Simulation summary

1. HfSiO$_4$ (I4$_1$/amd), P–vacancy complex ($\mathrm{P_{Si}}$–$\mathrm{V_{Si}}$), charge 0, spin 1/2, about C1 symmetry, nucleus: P with 4 O at 1.54 to 1.55 Å, part of the defect, 4.4 Å from the atom with the most spin: r2SCAN on HSE06 geometries (remark: the isotropic part lacks core polarization) ³¹P Fermi contact hyperfine constant -0.35 MHz, b(³¹P) (A∥ = a + 2b) 0.44 MHz
2. α-quartz SiO2 (P3221), Hf on Si's site next to P on Si's site, charge 0, spin 1/2, about C1 symmetry, nucleus: P with 4 O at 1.58 to 1.73 Å, part of the defect and with the most spin: r2SCAN on HSE06 geometries (remark: this charge is never the stable one; the isotropic part lacks core polarization) ³¹P Fermi contact hyperfine constant 3429 MHz, b(³¹P) (A∥ = a + 2b) 145 MHz
3. zinc-blende GaP, Ti atom occupying a Ga lattice site ($\mathrm{Ti_{Ga}}$), charge 0, spin 1/2, about D2 symmetry, nucleus: P with 4 Ga at 2.36 Å, 5.96 Å from the atom with the most spin, mean of 4 alike: HSE (remark: the isotropic part lacks core polarization) ³¹P Fermi contact hyperfine constant -2.15 MHz, b(³¹P) (A∥ = a + 2b) -0.48 MHz
4. 3C-SiC, P–vacancy complex ($\mathrm{P_{Si}}$–$\mathrm{V_{Si}}$), 3C polytype, charge -1, spin 1, about Cs symmetry, nucleus: P with 4 C at 1.70 to 1.85 Å, part of the defect, 3.71 Å from the atom with the most spin: PBEsol on HSE06 geometries (remark: the isotropic part lacks core polarization; in a test radical the isotropic part was over 25% off the all-electron value) ³¹P Fermi contact hyperfine constant 0.22 MHz, b(³¹P) (A∥ = a + 2b) 0.54 MHz
5. wurtzite GaN (P63mc), Li on Ga's site next to P on N's site, charge +1, spin 1/2, about C1 symmetry, nucleus: P with 1 N at 1.75 Å, 1 Li at 2.28 Å and 2 Ga at 2.32 to 2.33 Å, part of the defect and with the most spin: HSE (remark: this charge is never the stable one; the isotropic part lacks core polarization) ³¹P Fermi contact hyperfine constant 299 MHz, b(³¹P) (A∥ = a + 2b) 189 MHz
6. zinc-blende SiGe (F$\bar{4}$3m), P–O complex ($\mathrm{P_{Ge}}$–$\mathrm{O_{i}}$), an ordered alloy, charge 0, spin 1/2, about Cs symmetry, nucleus: P with 1 O at 1.59 Å and 3 Si at 2.31 to 2.32 Å, part of the defect and with the most spin: PBEsol on HSE06 geometries (remark: this charge is never the stable one; probably depends on the cell's size; sensitive to the k-mesh; the isotropic part lacks core polarization; in a test radical the isotropic part was over 25% off the all-electron value) ³¹P Fermi contact hyperfine constant 289 MHz, b(³¹P) (A∥ = a + 2b) 19.2 MHz
7. zinc-blende InP, P–vacancy complex ($\mathrm{P_{In}}$–$\mathrm{V_{In}}$), charge 0, spin 1/2, about Cs symmetry, nucleus: P with 4 In at 2.56 to 2.57 Å, 4.06 Å from the atom with the most spin: PBEsol on HSE06 geometries (remark: a lower, rearranged state exists; the isotropic part lacks core polarization; in a test radical the isotropic part was over 25% off the all-electron value) ³¹P Fermi contact hyperfine constant 27.0 MHz, b(³¹P) (A∥ = a + 2b) 15.9 MHz